First-principles data

Compound  Symmetry  Method  Computed E$_g$ (direct) [eV]
LaAuSn  F-43m  hybrid DFT (HSE06)  0.84